Calculated properties

1. Cu [Fm3̄m], randomly distributed substitutional Mo on Cu sites, 12.0 per 100 host sites, ferromagnetic initial configuration, static lattice, directionally averaged: r²SCAN + Kubo-Greenwood on PBEsol geometries (remark: this functional tends to overestimate metals' moments; relaxed without spin) single-spin-channel residual resistivity ρ_0 (spin parallel to the initial magnetisation) 280 μΩ-cm, spin-down residual resistivity (spin antiparallel to the initial moments) 270 μΩ-cm
2. amorphous VSi2, melt-quenched, begun with parallel moments, atoms at rest: LDA + Kubo-Greenwood on PBEsol geometries (remark: the same calculation in PBEsol missed its lab check on glasses; such Si-rich glasses come out far too low; not fully relaxed; a learned potential made the glass) spin-channel residual resistivity, parallel to the starting moments 400 μΩ-cm, spin-resolved residual resistivity, spin antiparallel to the initial moments 400 μΩ-cm
3. Al₂Ti [Cmmm], randomly distributed substitutional Ti on Al sites, 6.2 per 100 lattice sites, i.e. 9% of the Al sublattice, ferromagnetic initialization, static lattice, directionally averaged: PBEsol + Kubo-Greenwood (remark: relaxed without spin) single-spin-channel residual resistivity ρ_0 (spin parallel to the initial magnetisation) 270 μΩ-cm, spin-down residual resistivity (spin antiparallel to the initial moments) 260 μΩ-cm